Relaxed structures from a DFT study of the reaction O-H* + WF6 → O-WF5* + HF (first ligand exchange) on 4H-SiC(0001), with one OH on each top Si atom

They can include metastable forms and reference structures, such as a clean host or a free molecule. Learned potentials proposed many of the starting structures, and made any amorphous part.

A slab (C48F6H24O12Si48W), relaxed in r2SCAN+rVV10 with the first 36 atoms held:
139
Lattice="10.6518 0 0 -5.3259 9.2248 0 0 0 27.5" pbc="T T F"
H 0 0 6
H 5.326 0 6
H 2.663 1.538 6
H 7.989 1.538 6
H 0 3.075 6
H 5.326 3.075 6
H -2.663 4.613 6
H 2.663 4.613 6
H 0 6.15 6
H 5.326 6.15 6
H -2.663 7.688 6
H 2.663 7.688 6
C 0 0 7.098
C 5.326 0 7.098
C 2.663 1.537 7.098
C 7.989 1.537 7.098
C 0 3.075 7.098
C 5.326 3.075 7.098
C -2.663 4.612 7.098
C 2.663 4.612 7.098
C 0 6.15 7.098
C 5.326 6.15 7.098
C -2.663 7.687 7.098
C 2.663 7.687 7.098
Si 3.551 0 7.729
Si 8.877 0 7.729
Si 0.888 1.537 7.729
Si 6.214 1.537 7.729
Si -1.775 3.075 7.729
Si 3.551 3.075 7.729
Si 0.888 4.612 7.729
Si 6.213 4.612 7.729
Si -1.775 6.15 7.729
Si 3.551 6.15 7.729
Si -4.438 7.687 7.729
Si 0.888 7.687 7.729
C 3.551 0.001 9.617
C 8.876 0.001 9.616
C 0.888 1.536 9.616
C 6.213 1.536 9.617
C -1.775 3.076 9.616
C 3.551 3.076 9.616
C 0.888 4.612 9.617
C 6.214 4.611 9.616
C -1.775 6.151 9.617
C 3.551 6.151 9.616
C -4.438 7.686 9.616
C 0.888 7.686 9.617
Si 2.663 1.539 10.246
Si 7.989 1.539 10.245
Si 0 3.074 10.246
Si 5.326 3.074 10.246
Si -2.663 4.614 10.246
Si 2.663 4.614 10.246
Si 0 6.149 10.246
Si 5.326 6.148 10.245
Si -2.663 7.689 10.246
Si 2.663 7.689 10.246
Si -5.326 9.223 10.245
Si 0 9.223 10.246
C 2.663 1.543 12.128
C 7.989 1.542 12.128
C 0.001 3.071 12.129
C 5.326 3.071 12.129
C -2.662 4.617 12.129
C 2.663 4.617 12.13
C 0 6.146 12.13
C 5.326 6.145 12.128
C -2.663 7.692 12.129
C 2.663 7.691 12.129
C 0 9.22 12.129
C 5.326 9.22 12.128
Si 1.775 0.007 12.762
Si 7.102 0.006 12.763
Si 4.438 1.532 12.764
Si 9.764 1.531 12.763
Si 1.776 3.082 12.765
Si 7.101 3.081 12.763
Si -0.887 4.606 12.764
Si 4.438 4.606 12.764
Si -3.551 6.156 12.763
Si 1.775 6.157 12.765
Si -0.888 7.681 12.765
Si 4.439 7.681 12.764
C 1.781 0.018 14.652
C 7.108 0.017 14.653
C 4.444 1.521 14.656
C 9.77 1.521 14.655
C 1.782 3.092 14.657
C 7.106 3.091 14.654
C -0.882 4.596 14.656
C 4.444 4.596 14.656
C -3.545 6.166 14.654
C 1.78 6.167 14.658
C -0.882 7.672 14.659
C 4.444 7.67 14.655
Si 2.676 1.556 15.264
Si 8.001 1.557 15.264
Si 0.012 3.056 15.265
Si 5.338 3.056 15.264
Si -2.651 4.631 15.261
Si 2.675 4.633 15.266
Si 0.011 6.131 15.269
Si 5.339 6.13 15.265
Si -2.653 7.707 15.262
Si 2.676 7.708 15.265
Si -5.314 9.206 15.262
Si 0.015 9.207 15.263
O 2.78 1.629 16.914
O 8.106 1.634 16.912
O 0.116 2.978 16.914
O 5.44 2.984 16.913
O -2.546 4.702 16.908
O 2.78 4.71 16.915
O 0.109 6.055 16.919
O 5.439 6.055 16.914
O -2.577 7.786 16.911
O 2.778 7.786 16.913
O -5.204 9.13 16.911
O 0.142 9.144 16.909
H 1.978 1.989 17.326
H 7.305 1.993 17.324
H -0.686 2.618 17.324
H 4.641 2.62 17.325
H 1.982 5.076 17.326
H 7.313 5.071 17.326
H -0.687 5.68 17.33
H 4.64 5.685 17.322
H -3.388 8.162 17.293
H 1.983 8.165 17.32
H 4.657 8.757 17.329
H -0.655 8.83 17.36
F -1.919 6.112 19.434
F -3.743 7.989 19.547
F -1.211 8.625 19.47
W -2.256 7.545 20.534
F -0.777 7.114 21.537
F -3.297 6.475 21.605
F -2.579 8.972 21.648

A slab (C48F6H24O12Si48W), relaxed in r2SCAN+rVV10 with the first 36 atoms held:
139
Lattice="10.6518 0 0 -5.3259 9.2248 0 0 0 27.5" pbc="T T F"
H 0 0 6
H 5.326 0 6
H 2.663 1.538 6
H 7.989 1.538 6
H 0 3.075 6
H 5.326 3.075 6
H -2.663 4.613 6
H 2.663 4.613 6
H 0 6.15 6
H 5.326 6.15 6
H -2.663 7.688 6
H 2.663 7.688 6
C 0 0 7.098
C 5.326 0 7.098
C 2.663 1.537 7.098
C 7.989 1.537 7.098
C 0 3.075 7.098
C 5.326 3.075 7.098
C -2.663 4.612 7.098
C 2.663 4.612 7.098
C 0 6.15 7.098
C 5.326 6.15 7.098
C -2.663 7.687 7.098
C 2.663 7.687 7.098
Si 3.551 0 7.729
Si 8.877 0 7.729
Si 0.888 1.537 7.729
Si 6.214 1.537 7.729
Si -1.775 3.075 7.729
Si 3.551 3.075 7.729
Si 0.888 4.612 7.729
Si 6.213 4.612 7.729
Si -1.775 6.15 7.729
Si 3.551 6.15 7.729
Si -4.438 7.687 7.729
Si 0.888 7.687 7.729
C 3.551 0.001 9.617
C 8.877 0.001 9.617
C 0.888 1.536 9.616
C 6.214 1.536 9.617
C -1.775 3.076 9.617
C 3.551 3.076 9.617
C 0.888 4.611 9.617
C 6.214 4.611 9.616
C -1.775 6.151 9.616
C 3.551 6.151 9.617
C -4.438 7.686 9.616
C 0.888 7.686 9.616
Si 2.663 1.539 10.246
Si 7.989 1.539 10.246
Si 0 3.073 10.246
Si 5.326 3.073 10.246
Si -2.663 4.614 10.246
Si 2.663 4.614 10.246
Si 0 6.148 10.245
Si 5.326 6.148 10.245
Si -2.663 7.689 10.246
Si 2.663 7.689 10.246
Si -5.326 9.223 10.245
Si 0 9.223 10.246
C 2.663 1.542 12.129
C 7.989 1.542 12.129
C 0 3.07 12.129
C 5.326 3.07 12.13
C -2.663 4.617 12.129
C 2.663 4.617 12.129
C 0 6.146 12.129
C 5.326 6.145 12.128
C -2.663 7.692 12.129
C 2.663 7.692 12.129
C 0 9.22 12.13
C 5.326 9.22 12.128
Si 1.776 0.006 12.763
Si 7.101 0.007 12.765
Si 4.438 1.531 12.765
Si 9.764 1.531 12.763
Si 1.776 3.081 12.764
Si 7.101 3.081 12.764
Si -0.888 4.606 12.763
Si 4.439 4.606 12.764
Si -3.551 6.156 12.764
Si 1.775 6.156 12.763
Si -0.887 7.681 12.764
Si 4.438 7.68 12.762
C 1.781 0.017 14.655
C 7.107 0.017 14.657
C 4.443 1.52 14.657
C 9.77 1.52 14.655
C 1.781 3.092 14.656
C 7.107 3.091 14.657
C -0.883 4.596 14.653
C 4.444 4.595 14.656
C -3.545 6.166 14.655
C 1.781 6.166 14.655
C -0.882 7.67 14.656
C 4.444 7.669 14.652
Si 2.674 1.557 15.267
Si 8.002 1.557 15.266
Si 0.011 3.057 15.261
Si 5.338 3.055 15.266
Si -2.651 4.632 15.264
Si 2.675 4.632 15.265
Si 0.012 6.13 15.264
Si 5.338 6.13 15.264
Si -2.651 7.706 15.264
Si 2.676 7.706 15.262
Si -5.313 9.203 15.26
Si 0.012 9.205 15.266
O 2.778 1.627 16.916
O 8.107 1.635 16.917
O 0.108 2.988 16.909
O 5.442 2.979 16.914
O -2.546 4.708 16.913
O 2.779 4.707 16.914
O 0.114 6.053 16.913
O 5.44 6.055 16.913
O -2.549 7.781 16.913
O 2.788 7.779 16.909
O -5.216 9.116 16.909
O 0.116 9.13 16.915
H 1.979 1.977 17.34
H 7.307 2.002 17.326
H -0.698 2.634 17.316
H 4.643 2.613 17.325
H 1.979 5.068 17.326
H 7.309 5.076 17.325
H -0.684 5.685 17.323
H 4.641 5.69 17.324
H -3.351 8.142 17.322
H 2.001 8.153 17.333
H 4.636 8.735 17.306
H -0.682 8.765 17.327
F 0.697 1.524 19.393
F 4.001 9.044 19.395
F 9.138 2.095 20.606
W -0.329 0.692 20.672
F -4.466 8.514 20.681
F 0.631 1.541 21.989
F 4.001 9.101 21.983

A slab (C48F6H24O12Si48W), relaxed in r2SCAN+rVV10 with the first 36 atoms held:
139
Lattice="10.6518 0 0 -5.3259 9.2248 0 0 0 27.5" pbc="T T F"
H 0 0 6
H 5.326 0 6
H 2.663 1.538 6
H 7.989 1.538 6
H 0 3.075 6
H 5.326 3.075 6
H -2.663 4.613 6
H 2.663 4.613 6
H 0 6.15 6
H 5.326 6.15 6
H -2.663 7.688 6
H 2.663 7.688 6
C 0 0 7.098
C 5.326 0 7.098
C 2.663 1.537 7.098
C 7.989 1.537 7.098
C 0 3.075 7.098
C 5.326 3.075 7.098
C -2.663 4.612 7.098
C 2.663 4.612 7.098
C 0 6.15 7.098
C 5.326 6.15 7.098
C -2.663 7.687 7.098
C 2.663 7.687 7.098
Si 3.551 0 7.729
Si 8.877 0 7.729
Si 0.888 1.537 7.729
Si 6.214 1.537 7.729
Si -1.775 3.075 7.729
Si 3.551 3.075 7.729
Si 0.888 4.612 7.729
Si 6.213 4.612 7.729
Si -1.775 6.15 7.729
Si 3.551 6.15 7.729
Si -4.438 7.687 7.729
Si 0.888 7.687 7.729
C 3.551 0.001 9.617
C 8.877 0 9.617
C 0.888 1.537 9.615
C 6.212 1.537 9.616
C -1.776 3.075 9.616
C 3.55 3.076 9.617
C 0.888 4.612 9.617
C 6.213 4.612 9.616
C -1.774 6.15 9.616
C 3.55 6.15 9.618
C -4.438 7.686 9.617
C 0.889 7.686 9.617
Si 2.663 1.539 10.244
Si 7.987 1.538 10.245
Si 0 3.074 10.243
Si 5.326 3.075 10.246
Si -2.663 4.613 10.244
Si 2.663 4.614 10.248
Si 0.001 6.149 10.246
Si 5.325 6.148 10.247
Si -2.662 7.688 10.246
Si 2.664 7.688 10.249
Si -5.325 9.223 10.245
Si 0 9.223 10.247
C 2.663 1.541 12.126
C 7.986 1.539 12.127
C 0 3.072 12.126
C 5.326 3.073 12.129
C -2.663 4.615 12.127
C 2.663 4.615 12.133
C 0.001 6.147 12.131
C 5.325 6.146 12.132
C -2.662 7.689 12.129
C 2.665 7.69 12.134
C -5.324 9.223 12.127
C 0.001 9.221 12.129
Si 1.779 0.005 12.762
Si 7.1 0.002 12.77
Si 4.438 1.533 12.761
Si 9.761 1.533 12.755
Si 1.774 3.078 12.762
Si 7.101 3.079 12.761
Si -0.888 4.608 12.759
Si 4.437 4.607 12.77
Si -3.551 6.153 12.762
Si 1.776 6.155 12.769
Si -0.887 7.683 12.766
Si 4.442 7.685 12.767
C 4.44 1.527 14.644
C 9.761 1.529 14.641
C 1.783 0.013 14.654
C 7.102 0.008 14.665
C 1.774 3.086 14.657
C 7.105 3.086 14.653
C -0.885 4.601 14.651
C 4.439 4.6 14.668
C -3.546 6.159 14.654
C 1.779 6.161 14.662
C -0.884 7.675 14.658
C 4.448 7.681 14.659
Si 0.001 3.062 15.245
Si 7.994 1.546 15.26
Si 2.675 1.556 15.263
Si 5.336 3.055 15.264
Si -2.654 4.625 15.255
Si 2.666 4.628 15.274
Si 0.008 6.138 15.271
Si 5.338 6.14 15.267
Si -2.653 7.701 15.261
Si 2.669 7.694 15.283
Si -5.322 9.219 15.253
Si 0.001 9.213 15.279
O 2.751 1.65 16.918
O 8.071 1.568 16.916
O 0.074 2.961 16.907
O 5.455 2.97 16.912
O -2.531 4.663 16.909
O 2.718 4.668 16.926
O 0.08 6.052 16.916
O 5.485 6.096 16.913
O 2.681 7.605 16.919
O -2.537 7.747 16.909
O 0.027 9.216 16.919
O 5.33 9.199 16.907
H 0.093 0.864 17.278
H 7.237 1.871 17.312
H 2.152 2.306 17.3
H 4.693 2.533 17.322
H -0.794 3.001 17.335
H 7.305 4.955 17.345
H 1.974 5.16 17.311
H -0.751 5.756 17.316
H -0.715 8.748 17.327
H 4.648 5.939 17.373
H -3.362 7.949 17.373
H 2.866 8.43 17.384
F -4.27 7.943 19.421
F 0.342 1.23 19.469
F 3.838 8.598 19.471
W 5.309 8.972 20.505
F 4.953 7.5 21.544
F 1.437 0.141 21.557
F 9.588 0.781 21.606

A slab (C48F6H24O12Si48W), relaxed in r2SCAN+rVV10 with the first 36 atoms held:
139
Lattice="10.6518 0 0 -5.3259 9.2248 0 0 0 27.5" pbc="T T F"
H 0 0 6
H 5.326 0 6
H 2.663 1.538 6
H 7.989 1.538 6
H 0 3.075 6
H 5.326 3.075 6
H -2.663 4.613 6
H 2.663 4.613 6
H 0 6.15 6
H 5.326 6.15 6
H -2.663 7.688 6
H 2.663 7.688 6
C 0 0 7.098
C 5.326 0 7.098
C 2.663 1.537 7.098
C 7.989 1.537 7.098
C 0 3.075 7.098
C 5.326 3.075 7.098
C -2.663 4.612 7.098
C 2.663 4.612 7.098
C 0 6.15 7.098
C 5.326 6.15 7.098
C -2.663 7.687 7.098
C 2.663 7.687 7.098
Si 3.551 0 7.729
Si 8.876 0 7.729
Si 0.888 1.537 7.729
Si 6.214 1.537 7.729
Si -1.775 3.075 7.729
Si 3.551 3.075 7.729
Si 0.888 4.612 7.729
Si 6.214 4.612 7.729
Si -1.775 6.15 7.729
Si 3.551 6.15 7.729
Si -4.438 7.687 7.729
Si 0.888 7.687 7.729
C 3.551 0.001 9.617
C 8.877 0.001 9.617
C 0.888 1.536 9.617
C 6.214 1.536 9.617
C -1.775 3.076 9.617
C 3.551 3.076 9.617
C 0.888 4.611 9.617
C 6.214 4.611 9.617
C -1.775 6.151 9.617
C 3.551 6.151 9.617
C -4.438 7.686 9.617
C 0.888 7.686 9.617
Si 2.663 1.539 10.246
Si 7.989 1.539 10.246
Si 0.001 3.073 10.246
Si 5.326 3.073 10.246
Si -2.663 4.614 10.246
Si 2.663 4.614 10.247
Si 0.001 6.148 10.246
Si 5.326 6.148 10.246
Si -2.663 7.689 10.246
Si 2.663 7.689 10.246
Si -5.326 9.223 10.246
Si 0.001 9.223 10.246
C 2.664 1.542 12.13
C 7.989 1.542 12.129
C 0.001 3.07 12.13
C 5.327 3.071 12.129
C -2.663 4.617 12.129
C 2.663 4.616 12.13
C 0.001 6.146 12.129
C 5.326 6.145 12.13
C -2.663 7.691 12.129
C 2.664 7.691 12.13
C 0.001 9.22 12.129
C 5.326 9.22 12.129
Si 1.776 0.006 12.764
Si 7.102 0.006 12.764
Si 4.44 1.531 12.763
Si 9.765 1.53 12.764
Si 1.776 3.081 12.766
Si 7.102 3.081 12.764
Si -0.887 4.606 12.763
Si 4.439 4.606 12.765
Si -3.55 6.156 12.764
Si 1.776 6.156 12.765
Si -0.887 7.681 12.763
Si 4.439 7.681 12.765
C 1.781 0.016 14.656
C 7.108 0.016 14.656
C 4.446 1.521 14.654
C 9.77 1.52 14.654
C 1.781 3.091 14.66
C 7.108 3.092 14.656
C -0.882 4.596 14.654
C 4.444 4.595 14.657
C -3.544 6.166 14.656
C 1.782 6.166 14.657
C -0.882 7.671 14.655
C 4.445 7.67 14.657
Si 2.678 1.555 15.264
Si 8.002 1.557 15.264
Si 0.011 3.056 15.263
Si 5.339 3.055 15.265
Si -2.649 4.632 15.265
Si 2.675 4.631 15.269
Si 0.012 6.131 15.263
Si 5.339 6.129 15.265
Si -2.65 7.706 15.265
Si 2.676 7.706 15.266
Si -5.313 9.206 15.265
Si 0.013 9.205 15.264
O 2.804 1.616 16.91
O 8.111 1.634 16.913
O 0.087 2.979 16.912
O 5.441 2.977 16.913
O -2.546 4.707 16.915
O 2.781 4.704 16.918
O 0.113 6.059 16.91
O 5.442 6.052 16.914
O -2.55 7.777 16.914
O 2.781 7.783 16.915
O -5.207 9.132 16.915
O 0.119 9.129 16.913
H 7.318 2.003 17.33
H -0.728 2.612 17.296
H 4.644 2.603 17.32
H 1.987 5.068 17.339
H 7.306 5.072 17.325
H -0.685 5.691 17.322
H 4.644 5.683 17.323
H -3.35 8.14 17.324
H 1.978 8.14 17.327
H -0.684 8.773 17.325
H 4.644 8.77 17.326
H 2.002 1.913 17.362
F 0.97 4.638 19.404
F 1.368 2.054 19.457
F -1.063 2.997 19.578
W 0.489 3.265 20.528
F 2.035 3.525 21.489
F -0.386 4.465 21.609
F 0.021 1.904 21.67

A slab (C48F5H23O12Si48W), relaxed in r2SCAN+rVV10 with the first 36 atoms held:
137
Lattice="10.6518 0 0 -5.3259 9.2248 0 0 0 27.5" pbc="T T F"
H 0 0 6
H 5.326 0 6
H 2.663 1.538 6
H 7.989 1.538 6
H 0 3.075 6
H 5.326 3.075 6
H -2.663 4.613 6
H 2.663 4.613 6
H 0 6.15 6
H 5.326 6.15 6
H -2.663 7.688 6
H 2.663 7.688 6
C 0 0 7.098
C 5.326 0 7.098
C 2.663 1.537 7.098
C 7.989 1.537 7.098
C 0 3.075 7.098
C 5.326 3.075 7.098
C -2.663 4.612 7.098
C 2.663 4.612 7.098
C 0 6.15 7.098
C 5.326 6.15 7.098
C -2.663 7.687 7.098
C 2.663 7.687 7.098
Si 3.551 0 7.729
Si 8.877 0 7.729
Si 0.888 1.537 7.729
Si 6.214 1.537 7.729
Si -1.775 3.075 7.729
Si 3.551 3.075 7.729
Si 0.888 4.612 7.729
Si 6.213 4.612 7.729
Si -1.775 6.15 7.729
Si 3.551 6.15 7.729
Si -4.438 7.687 7.729
Si 0.888 7.687 7.729
C 3.553 -0.001 9.618
C 0.89 1.539 9.615
C 6.213 1.538 9.618
C 3.551 3.076 9.617
C 8.876 3.072 9.615
C 0.888 4.616 9.615
C 6.212 4.612 9.616
C -1.775 6.148 9.616
C 3.549 6.152 9.617
C -4.436 7.687 9.614
C 0.887 7.69 9.619
C 3.55 9.224 9.616
Si 0.001 0 10.239
Si 2.666 1.537 10.246
Si 7.987 1.534 10.248
Si 0.001 3.077 10.241
Si 5.324 3.075 10.249
Si 2.663 4.614 10.245
Si 7.989 4.609 10.242
Si 0 6.152 10.248
Si 5.325 6.151 10.243
Si -2.66 7.685 10.244
Si 5.327 0.002 10.251
Si 2.66 7.689 10.25
C 0.001 0.001 12.115
C 5.327 0.005 12.142
C 2.667 1.535 12.13
C 7.987 1.531 12.134
C 0.001 3.081 12.118
C 5.324 3.075 12.136
C 2.664 4.613 12.127
C 7.988 4.606 12.122
C 0 6.156 12.134
C 5.324 6.152 12.122
C -2.659 7.682 12.127
C 2.659 7.688 12.139
Si -0.881 1.542 12.748
Si 4.438 1.54 12.779
Si 1.775 3.073 12.755
Si 7.102 3.07 12.764
Si -0.889 4.616 12.759
Si 4.438 4.618 12.765
Si 1.775 6.145 12.772
Si 7.099 6.142 12.752
Si -0.886 7.695 12.772
Si 4.439 7.693 12.758
Si -3.552 9.219 12.753
Si 1.772 9.222 12.786
C -0.87 1.549 14.624
C 1.78 3.066 14.635
C -0.886 4.624 14.647
C 7.102 6.131 14.633
C 4.444 7.701 14.642
C -3.549 9.207 14.632
C 4.44 1.547 14.692
C 7.108 3.063 14.654
C 4.444 4.625 14.657
C 1.779 6.136 14.666
C -0.883 7.704 14.677
C 1.775 9.219 14.708
Si 0.014 0.015 15.248
Si -2.67 7.668 15.248
Si 5.322 0.012 15.299
Si 2.648 1.52 15.265
Si 8.029 1.542 15.26
Si 0.017 3.089 15.251
Si 5.342 3.096 15.271
Si -2.652 4.603 15.258
Si 2.675 4.589 15.27
Si 0.008 6.155 15.27
Si 5.339 6.167 15.256
Si 2.686 7.662 15.278
O 0.118 0.082 16.893
O 2.668 1.477 16.895
O 8.302 1.543 16.875
O 5.493 3.138 16.914
O 0.145 3.158 16.894
O 2.787 4.507 16.912
O -2.538 4.566 16.905
O 0.099 6.213 16.913
O 5.461 6.235 16.901
O -2.594 7.586 16.88
O 2.862 7.584 16.912
O 5.315 0.051 17.018
H 9.973 0.454 17.305
H 1.861 1.118 17.295
H -0.676 3.414 17.337
H 2.001 4.126 17.335
H 4.664 6.589 17.326
H -3.408 7.285 17.31
H 4.68 3.37 17.388
H 7.281 4.353 17.351
H -0.754 6.346 17.353
H 2.122 7.235 17.428
H 7.594 1.606 17.53
W 5.282 0.121 18.862
F 6.766 1.27 18.939
F 4.223 1.614 19.012
F 1.118 7.897 18.988
F -1.478 8.23 19.092
F 5.398 0.155 20.719

A slab (C48F5H23O12Si48W), relaxed in r2SCAN+rVV10 with the first 36 atoms held:
137
Lattice="10.6518 0 0 -5.3259 9.2248 0 0 0 27.5" pbc="T T F"
H 0 0 6
H 5.326 0 6
H 2.663 1.538 6
H 7.989 1.538 6
H 0 3.075 6
H 5.326 3.075 6
H -2.663 4.613 6
H 2.663 4.613 6
H 0 6.15 6
H 5.326 6.15 6
H -2.663 7.688 6
H 2.663 7.688 6
C 0 0 7.098
C 5.326 0 7.098
C 2.663 1.537 7.098
C 7.989 1.537 7.098
C 0 3.075 7.098
C 5.326 3.075 7.098
C -2.663 4.612 7.098
C 2.663 4.612 7.098
C 0 6.15 7.098
C 5.326 6.15 7.098
C -2.663 7.687 7.098
C 2.663 7.687 7.098
Si 3.551 0 7.729
Si 8.877 0 7.729
Si 0.888 1.537 7.729
Si 6.214 1.537 7.729
Si -1.775 3.075 7.729
Si 3.551 3.075 7.729
Si 0.888 4.612 7.729
Si 6.213 4.612 7.729
Si -1.775 6.15 7.729
Si 3.551 6.15 7.729
Si -4.438 7.687 7.729
Si 0.888 7.687 7.729
C 3.55 0.003 9.616
C 0.888 1.537 9.616
C 6.212 1.541 9.615
C -1.773 3.074 9.615
C 3.549 3.077 9.619
C 0.889 4.612 9.619
C 6.213 4.613 9.616
C 3.549 6.148 9.62
C -1.772 6.151 9.615
C 0.888 7.688 9.616
C 6.212 7.684 9.615
C 3.549 9.223 9.616
Si 5.326 0.002 10.243
Si 2.662 1.54 10.249
Si 7.988 1.537 10.241
Si 0.004 3.074 10.247
Si 5.324 3.079 10.248
Si -2.661 4.613 10.239
Si 5.323 6.147 10.248
Si 0.004 6.151 10.247
Si -2.664 7.688 10.24
Si 2.662 7.685 10.249
Si 5.326 9.223 10.242
Si 2.662 4.613 10.255
C 5.326 0.002 12.121
C 2.664 1.542 12.135
C 7.986 1.536 12.118
C 0.005 3.074 12.131
C 5.322 3.08 12.135
C -2.66 4.613 12.115
C 2.661 4.613 12.15
C 5.322 6.145 12.135
C 0.005 6.151 12.132
C -2.665 7.689 12.117
C 2.664 7.683 12.136
C -5.326 9.223 12.121
Si 7.104 3.077 12.75
Si -3.548 6.149 12.749
Si 1.775 0.002 12.758
Si 7.101 0 12.761
Si 4.442 1.536 12.765
Si 9.761 1.534 12.752
Si 1.776 3.075 12.784
Si -0.887 4.612 12.755
Si 4.433 4.612 12.787
Si 1.776 6.151 12.784
Si -0.891 7.691 12.752
Si 4.442 7.688 12.766
C 1.775 0.004 14.642
C 9.759 1.532 14.63
C 7.109 3.081 14.629
C -0.885 4.611 14.639
C -3.543 6.148 14.628
C -0.893 7.691 14.63
C 1.775 9.223 14.647
C 4.447 1.536 14.653
C 1.774 3.074 14.703
C 4.431 4.612 14.712
C 1.774 6.152 14.703
C 4.447 7.688 14.655
Si -2.653 4.615 15.239
Si 0 0.006 15.259
Si 2.674 1.526 15.278
Si 7.992 1.539 15.251
Si -0.02 3.066 15.261
Si 5.354 3.06 15.264
Si 2.651 4.612 15.308
Si -0.02 6.156 15.261
Si 5.354 6.163 15.264
Si -2.66 7.69 15.25
Si 2.673 7.7 15.28
Si -0.002 9.218 15.262
O 5.256 0.028 16.907
O 8.056 1.548 16.898
O 2.691 1.579 16.92
O -0.015 3.008 16.898
O 5.595 3.019 16.891
O -2.52 4.628 16.89
O -0.019 6.209 16.898
O 5.597 6.192 16.892
O 2.687 7.641 16.922
O -2.602 7.701 16.896
O 5.268 9.188 16.906
O 2.625 4.608 17.019
H 0.148 0.81 17.33
H 3.161 0.84 17.334
H 7.219 1.835 17.295
H -0.883 3.121 17.311
H -0.866 5.981 17.309
H -3.452 7.466 17.3
H 0.089 8.394 17.327
H 3.138 8.386 17.346
H 7.284 4.7 17.352
H 4.858 2.863 17.498
H 4.859 6.338 17.502
F 3.942 3.295 18.927
W 2.601 4.605 18.863
F 3.933 5.926 18.924
F 1.348 3.294 19.093
F 1.331 5.9 19.093
F 2.796 4.61 20.713

A slab (C48F5H23O12Si48W), relaxed in r2SCAN+rVV10 with the first 36 atoms held:
137
Lattice="10.6518 0 0 -5.3259 9.2248 0 0 0 27.5" pbc="T T F"
H 0 0 6
H 5.326 0 6
H 2.663 1.538 6
H 7.989 1.538 6
H 0 3.075 6
H 5.326 3.075 6
H -2.663 4.613 6
H 2.663 4.613 6
H 0 6.15 6
H 5.326 6.15 6
H -2.663 7.688 6
H 2.663 7.688 6
C 0 0 7.098
C 5.326 0 7.098
C 2.663 1.537 7.098
C 7.989 1.537 7.098
C 0 3.075 7.098
C 5.326 3.075 7.098
C -2.663 4.612 7.098
C 2.663 4.612 7.098
C 0 6.15 7.098
C 5.326 6.15 7.098
C -2.663 7.687 7.098
C 2.663 7.687 7.098
Si 3.551 0 7.729
Si 8.877 0 7.729
Si 0.888 1.537 7.729
Si 6.214 1.537 7.729
Si -1.775 3.075 7.729
Si 3.551 3.075 7.729
Si 0.888 4.612 7.729
Si 6.213 4.612 7.729
Si -1.775 6.15 7.729
Si 3.551 6.15 7.729
Si -4.438 7.687 7.729
Si 0.888 7.687 7.729
C 3.549 0.003 9.616
C 8.877 0 9.616
C 0.888 1.539 9.619
C 6.216 1.536 9.615
C -1.773 3.075 9.618
C 3.551 3.076 9.617
C 0.887 4.611 9.619
C 6.216 4.612 9.615
C 3.549 6.147 9.615
C -1.775 6.151 9.616
C -4.44 7.689 9.615
C 0.886 7.686 9.616
Si -0.001 0.002 10.248
Si 5.325 0 10.242
Si 2.662 1.542 10.25
Si 7.992 1.538 10.247
Si 5.327 3.073 10.242
Si -2.661 4.613 10.246
Si 2.661 4.61 10.249
Si -0.001 6.149 10.247
Si 5.326 6.149 10.241
Si -2.664 7.69 10.242
Si 2.663 7.686 10.242
Si 0.002 3.075 10.252
C -0.001 0.003 12.132
C 2.661 1.544 12.138
C 7.994 1.538 12.131
C 0.003 3.075 12.144
C 5.327 3.072 12.121
C -2.659 4.612 12.129
C 2.66 4.61 12.137
C -0.001 6.147 12.133
C 5.326 6.148 12.118
C -2.664 7.691 12.121
C 2.664 7.686 12.119
C -0.002 9.223 12.121
Si 1.776 0.002 12.763
Si -0.884 1.539 12.779
Si 4.44 1.535 12.761
Si 1.773 3.078 12.79
Si 7.1 3.075 12.761
Si -0.887 4.61 12.774
Si 4.442 4.608 12.752
Si -3.551 6.153 12.753
Si 1.776 6.155 12.764
Si -0.891 7.688 12.758
Si 4.438 7.684 12.757
Si 1.775 9.222 12.753
C 1.779 0.004 14.648
C 7.102 3.078 14.647
C 4.447 4.604 14.632
C -3.547 6.154 14.634
C -0.891 7.687 14.646
C 4.442 7.678 14.64
C 1.775 9.222 14.627
C -0.881 1.538 14.691
C 4.441 1.534 14.65
C 1.774 3.085 14.718
C -0.886 4.61 14.68
C 1.777 6.161 14.654
Si 5.34 6.138 15.245
Si 2.672 1.53 15.278
Si 7.977 1.531 15.261
Si -0.01 3.08 15.302
Si 5.335 3.069 15.256
Si 2.692 4.644 15.265
Si 7.983 4.618 15.264
Si 0.008 6.162 15.258
Si -2.661 7.686 15.259
Si 2.669 7.697 15.264
Si 0.005 9.223 15.257
Si 5.332 9.201 15.265
O 5.275 0.055 16.902
O 8.023 1.477 16.891
O 2.663 1.563 16.927
O 5.459 3.053 16.902
O -2.579 4.646 16.903
O 2.908 4.746 16.892
O 5.494 6.081 16.89
O 0.129 6.186 16.899
O -2.61 7.688 16.908
O 2.653 7.671 16.907
O 5.261 9.029 16.892
O -0.057 3.117 17.015
H 3.094 0.798 17.339
H 7.227 1.781 17.348
H 4.668 5.844 17.339
H -3.443 7.42 17.323
H 3.211 8.353 17.31
H 0.309 8.495 17.34
H 4.625 2.946 17.38
H 7.222 4.75 17.35
H 2.196 5.141 17.41
H -0.7 6.071 17.384
H 0.36 0.437 17.487
F 0.531 1.408 18.941
W -0.11 3.164 18.86
F 1.604 3.85 18.981
F -0.752 4.888 19.036
F 8.811 2.582 19.065
F -0.009 3.085 20.715
